Formula; Symmetry; Case; Method; Remark; Result
Bi2Se2Te; -; 2D sheet; PBE0@PBE; -; EA 4.25 eV
TiWV2O8; P2; (1+1) SL; r2SCAN; -; maximum site-projected spin moment 1.813 μ_B
NiTa2; Fm-3m; -; PBEsol; -; mean density of states in a window of roughly ±0.4 eV centred on EF 1.225 states/eV per atom
Co2Pt2CuNi; Pmn21; 2 + 2 superlattice; LDA (VWN); -; "spin polarization around the Fermi energy -55.21 %; maximum site-projected spin moment 1.803 μ_B"
GeSb2Te4; -; 2D sheet; HSE06; -; calculated band gap 0.67 eV
TaNbVC2; R3m; -; r2SCAN; -; calculated band gap 0.00 eV
Ta2Nb2AsP3; Cm; 1 + 1 superlattice; PBE; -; "average distance between Nb and its 6 nearest neighbours 2.566 Å; average distance between Ta and its 6 nearest neighbours 2.565 Å"
WSeTe; -; sheet; r2SCAN; doubtful: it includes the strain energy of another functional's geometry; ΔHf -0.31 eV per atom
CuAu-ordered AlGaN2; P-4m2; 1 + 1 superlattice; PBE; -; mean atomic volume 11.2 Å^3/atom
InSn; P3m1; 4 + 4 superlattice; MACE-MPA-0 (machine-learned potential); -; mean atomic volume 27.5 Å^3/atom
MoTe2; -; sheet, two layers, parallel, Te over a hollow; LDA; doubtful; ionization energy 5.02 eV
SbGaSe2Te; -; 2D sheet; LDA; doubtful; ionization energy 4.67 eV